Within RPBE ΔSCF on r2SCAN+rVV10 geometries, a C atom (in C2H5N; bonded to 3 H and N) of the adsorbed product of the step NMe2* → MeN=CH2* + H* (earlier: NMe2 is adsorbed alone) on W(110) (clean surface) (coverage 0.88 per nm²) (remark: not checked against measurements; the product may have lower forms) is found to have a core-level C 1s binding-energy shift (relative to C bonded to 3 H and N in gaseous HNMe2, after adding the adsorbate-free surface's work function) of -1.23 eV.